{"compound": "CoSi2", "space_group": "#225", "system": "randomly distributed substitutional B on Si sites, c = 12.1/100 per lattice site, or 18% relative to Si sites only", "method": "DFT-PBEsol", "remark": "many defects may have changed form on relaxing", "minimum B–B nearest-neighbor distance [angstrom]": 1.87, "shortest B–Co distance [angstrom]": 1.89, "shortest B–Si distance [angstrom]": 2.08, "minimum Co–Co nearest-neighbor distance [angstrom]": 2.49, "shortest Co–Si distance [angstrom]": 2.13, "minimum Si–Si nearest-neighbor distance [angstrom]": 2.33}